First-principles data

## gaseous SiH2(C2H4), name: (ethylene)dihydridosilicon
ωB97M-V//ωB97X-D3(BJ) results
remark: the ion is at best metastable
Si 3p contribution to the orbital occupied by the extra electron in the rearranged anion: 55 %
C 2p contribution to the orbital occupied by the extra electron in the rearranged anion: 34 %
Si 3s contribution to the orbital occupied by the extra electron in the rearranged anion: 6 %
r_rms of the excess-electron orbital (rearranged anion): 2.4 Å